Computed values

compound	case	functional	remark	result
a-In–Ga–Zn–O with cation ratio In:Ga:Zn = 1:4:1	In atom (neighbours O at 2.04, 2.08, 2.15, 2.19 and 2.38 Å; nearest metal Ga at 3.11 Å; 4.35 Å from the defect) at an O vacancy (charge +1; the missing O was bonded to 1 In and 2 Ga; nearest metals Ga at 1.8 Å, Ga at 1.9 Å, In at 2.2 Å, Ga at 3.0 Å and Ga at 3.2 Å)	LAK on r²SCAN geometries	a learned potential made the glass; this form is never the stable one in HSE06	s-orbital spin population in the atom's PAW sphere 0.002 electrons; l = 1 projected spin population in the atom's PAW augmentation sphere 0.000 electrons; on-site d spin population (PAW sphere) 0.000 electrons
amorphous InGaZnO₄ with a low mass density of 5.53 g cm⁻³	O atom (neighbours Ga at 1.91 Å (which has 4 O), Zn at 1.99 Å (4 O), Zn at 1.99 Å (4 O), Zn at 2.07 Å (4 O); 2.94 Å from the defect) at an O vacancy (charge +1; the missing O was bonded to 1 In, 1 Ga and 1 Zn; nearest metals Ga at 1.7 Å, Zn at 1.9 Å, In at 2.3 Å, Ga at 2.8 Å and Ga at 3.3 Å)	HSE06 on r²SCAN geometries	a learned potential made the glass; this form is never the stable one in HSE06	s-orbital spin population in the atom's PAW sphere 0.005 electrons; l = 1 projected spin population in the atom's PAW augmentation sphere 0.051 electrons
non-crystalline In-Ga oxide of metal composition In:Ga = 1:2	Ga atom (neighbours O at 1.88, 1.90, 1.94, 1.97 and 2.19 Å; nearest metal In at 3.12 Å; 3.05 Å from the defect) at an O vacancy holding two H (charge +1; as two H on metals; the missing O was bonded to 1 In and 2 Ga; nearest metals Ga at 1.8 Å, In at 2.4 Å, In at 3.1 Å, Ga at 3.3 Å and Ga at 3.4 Å)	DFT-r2SCAN	a learned potential made the glass; this form is never the stable one in HSE06	s-orbital spin population in the atom's PAW sphere -0.001 electrons; l = 1 projected spin population in the atom's PAW augmentation sphere -0.001 electrons; on-site d spin population (PAW sphere) 0.002 electrons
amorphous Ga-Zn oxide (Ga:Zn = 5:1)	Ga atom (neighbours O at 1.86, 1.89, 1.93, 1.98 and 2.14 Å; nearest metal Ga at 2.73 Å; 2.39 Å from the defect) at an O vacancy holding two H (charge +1; as two H on metals; the missing O was bonded to 2 Ga and 2 Zn; nearest metals Ga at 2.0 Å, Zn at 2.0 Å, Zn at 2.3 Å, Ga at 2.4 Å and Ga at 3.3 Å)	LAK on r²SCAN geometries	a learned potential made the glass; this form is never the stable one in HSE06	s-orbital spin population in the atom's PAW sphere -0.004 electrons; l = 1 projected spin population in the atom's PAW augmentation sphere -0.005 electrons; on-site d spin population (PAW sphere) 0.000 electrons
non-crystalline In-Zn oxide of metal composition In:Zn = 5:1	In atom (neighbours O at 2.02, 2.11, 2.20 and 2.22 Å; nearest metal Zn at 2.77 Å; 1.6 Å from the defect) with the most spin in its sphere at an O vacancy (charge +1; the missing O was bonded to 2 In and 1 Zn; nearest metals In at 1.6 Å, Zn at 2.1 Å, In at 2.5 Å, In at 2.6 Å and Zn at 2.7 Å)	DFT-r2SCAN	a learned potential made the glass; it may ionize in a larger cell; this form is never the stable one in HSE06	s-orbital spin population in the atom's PAW sphere 0.056 electrons; l = 1 projected spin population in the atom's PAW augmentation sphere 0.045 electrons; on-site d spin population (PAW sphere) 0.007 electrons
a-In–Ga–Zn–O with cation ratio In:Ga:Zn = 2:3:1	In atom (neighbours O at 2.10, 2.13, 2.15, 2.20 and 2.33 Å; nearest metal Ga at 3.14 Å; 2.56 Å from the defect) at an O vacancy (charge +1; the missing O was bonded to 2 In and 1 Ga; nearest metals Ga at 1.6 Å, In at 2.5 Å, In at 2.6 Å, Zn at 2.9 Å and Ga at 2.9 Å)	HSE06 on r²SCAN geometries	a learned potential made the glass; this form is never the stable one in HSE06	s-orbital spin population in the atom's PAW sphere 0.024 electrons; l = 1 projected spin population in the atom's PAW augmentation sphere 0.021 electrons; on-site d spin population (PAW sphere) 0.010 electrons
non-crystalline Ga-Zn oxide of metal composition Ga:Zn = 1:1	Ga atom (neighbours O at 1.81, 1.85, 1.93 and 1.97 Å; nearest metal Ga at 3.07 Å; 2.13 Å from the defect) at an O vacancy (charge +1; the missing O was bonded to 1 Ga and 3 Zn; nearest metals Zn at 1.9 Å, Zn at 2.0 Å, Zn at 2.1 Å, Ga at 2.1 Å and Ga at 3.2 Å)	HSE06 on r²SCAN geometries	a learned potential made the glass; this form is never the stable one in HSE06	s-orbital spin population in the atom's PAW sphere 0.003 electrons; l = 1 projected spin population in the atom's PAW augmentation sphere 0.003 electrons; on-site d spin population (PAW sphere) 0.003 electrons
amorphous In-Ga-Zn oxide (In:Ga:Zn = 1:3:6)	O atom (neighbours Ga at 1.85 Å (which has 3 O), Ga at 1.86 Å (4 O), Zn at 2.08 Å (4 O); 2.98 Å from the defect) at an O vacancy (charge +1; the missing O was bonded to 2 Ga and 2 Zn; nearest metals Ga at 1.9 Å, Zn at 2.4 Å, Zn at 2.4 Å, Ga at 2.7 Å and Ga at 3.5 Å)	HSE06 on r²SCAN geometries	a learned potential made the glass; this form is never the stable one in HSE06	s-orbital spin population in the atom's PAW sphere 0.006 electrons; l = 1 projected spin population in the atom's PAW augmentation sphere 0.058 electrons
a-In–Ga–Zn–O with cation ratio In:Ga:Zn = 10:1:1	In atom (neighbours O at 2.04, 2.08, 2.19, 2.21 and 2.23 Å; nearest metal Ga at 3.11 Å; 4.12 Å from the defect) at interstitial H (charge 0; as H on metal; nearest metals Zn at 1.7 Å, In at 2.2 Å, In at 2.8 Å, In at 3.0 Å and Ga at 3.2 Å)	DFT-r2SCAN	a learned potential made the glass; the structure isn't a minimum in HSE06; this form is never the stable one in HSE06	s-orbital spin population in the atom's PAW sphere -0.003 electrons; l = 1 projected spin population in the atom's PAW augmentation sphere 0.000 electrons; on-site d spin population (PAW sphere) 0.004 electrons
non-crystalline In-Zn oxide of metal composition In:Zn = 2:1	In atom (neighbours O at 2.12, 2.14, 2.16 and 2.17 Å; nearest metal In at 3.04 Å; 4.9 Å from the defect) with the most spin in its sphere at an O vacancy holding one H (charge 0; as H on metal; the missing O was bonded to 4 In; nearest metals In at 2.0 Å, In at 2.2 Å, In at 2.2 Å, In at 2.7 Å and Zn at 3.6 Å)	DFT-r2SCAN	a learned potential made the glass; it may ionize in a larger cell; this form is never the stable one in HSE06	s-orbital spin population in the atom's PAW sphere 0.066 electrons; l = 1 projected spin population in the atom's PAW augmentation sphere 0.047 electrons; on-site d spin population (PAW sphere) 0.008 electrons
a-In–Ga–Zn–O with cation ratio In:Ga:Zn = 1:1:2	Ga atom (neighbours O at 1.82, 1.86 and 1.86 Å; nearest metal Zn at 2.88 Å; 1.59 Å from the defect) with the most spin in its sphere at an O vacancy (charge +1; the missing O was bonded to 1 Ga and 3 Zn; nearest metals Ga at 1.6 Å, Zn at 2.0 Å, Zn at 2.1 Å, Zn at 2.3 Å and Zn at 3.3 Å)	DFT-r2SCAN	a learned potential made the glass; this form is never the stable one in HSE06	s-orbital spin population in the atom's PAW sphere 0.062 electrons; l = 1 projected spin population in the atom's PAW augmentation sphere 0.090 electrons; on-site d spin population (PAW sphere) 0.011 electrons
amorphous In-Zn oxide (In:Zn = 1:3)	In atom (neighbours O at 2.09, 2.10, 2.16, 2.17 and 2.18 Å; H at 2.03 Å; nearest metal Zn at 2.99 Å; 2.03 Å from the defect) at an O vacancy holding two H (charge +1; as two H on metals; the missing O was bonded to 2 In and 2 Zn; nearest metals Zn at 1.8 Å, Zn at 2.4 Å, In at 2.5 Å, In at 2.6 Å and Zn at 2.7 Å)	HSE06 on r²SCAN geometries	a learned potential made the glass; the structure isn't a minimum in HSE06; this form is never the stable one in HSE06	s-orbital spin population in the atom's PAW sphere -0.005 electrons; l = 1 projected spin population in the atom's PAW augmentation sphere 0.009 electrons; on-site d spin population (PAW sphere) 0.019 electrons
amorphous In-Ga-Zn oxide (In:Ga:Zn = 1:3:2)	Zn atom (neighbours O at 1.97, 1.98, 2.07 and 2.07 Å; nearest metal Zn at 3.04 Å; 2.32 Å from the defect) at an O vacancy (charge +1; the missing O was bonded to 1 In, 1 Ga and 2 Zn; nearest metals Ga at 1.6 Å, Zn at 1.9 Å, Zn at 2.3 Å, In at 2.7 Å and Ga at 3.5 Å)	LAK on r²SCAN geometries	a learned potential made the glass; this form is never the stable one in HSE06	s-orbital spin population in the atom's PAW sphere -0.002 electrons; l = 1 projected spin population in the atom's PAW augmentation sphere -0.001 electrons; on-site d spin population (PAW sphere) 0.003 electrons
non-crystalline In-Ga oxide of metal composition In:Ga = 1:1	In atom (neighbours O at 2.04, 2.07, 2.11, 2.15 and 2.31 Å; nearest metal Ga at 3.03 Å; 5.08 Å from the defect) at an O vacancy (charge +1; the missing O was bonded to 2 In and 1 Ga; nearest metals In at 2.0 Å, In at 3.0 Å, Ga at 3.1 Å, Ga at 3.2 Å and Ga at 3.3 Å)	DFT-r2SCAN	a learned potential made the glass; this form is never the stable one in HSE06	s-orbital spin population in the atom's PAW sphere 0.004 electrons; l = 1 projected spin population in the atom's PAW augmentation sphere 0.002 electrons; on-site d spin population (PAW sphere) 0.001 electrons
non-crystalline Ga-Zn oxide of metal composition Ga:Zn = 1:2	Zn atom (neighbours O at 1.94, 1.95, 2.01 and 2.09 Å; nearest metal Zn at 2.85 Å; 4.9 Å from the defect) at an O vacancy (charge +1; the missing O was bonded to 1 Ga and 2 Zn; nearest metals Ga at 1.9 Å, Zn at 2.2 Å, Zn at 2.3 Å, Zn at 3.3 Å and Zn at 3.4 Å)	LAK on r²SCAN geometries	a learned potential made the glass; this form is never the stable one in HSE06	s-orbital spin population in the atom's PAW sphere 0.003 electrons; l = 1 projected spin population in the atom's PAW augmentation sphere 0.003 electrons; on-site d spin population (PAW sphere) 0.002 electrons
non-crystalline In-Zn oxide of metal composition In:Zn = 1:1	In atom (neighbours O at 2.03, 2.12, 2.12, 2.35, 2.38 and 2.54 Å; nearest metal Zn at 3.15 Å; 4.85 Å from the defect) at an O vacancy (charge +1; the missing O was bonded to 4 In; nearest metals In at 1.9 Å, In at 2.2 Å, In at 2.7 Å, In at 2.7 Å and Zn at 3.1 Å)	DFT-r2SCAN	a learned potential made the glass; it may ionize in a larger cell; this form is never the stable one in HSE06	s-orbital spin population in the atom's PAW sphere 0.002 electrons; l = 1 projected spin population in the atom's PAW augmentation sphere 0.001 electrons; on-site d spin population (PAW sphere) 0.000 electrons